Simulation summary

Crystal & System & Method & Remark & Work function [eV] \\
\hline
HfSnS$_2$Se$_2$ & two-dimensional structure & RPBE & doubtful & 5.88 \\